compound; symmetry; functional; bulk elastic modulus [GPa]
Ca3Ga2P4; C2/c; r²SCAN+rVV10; 62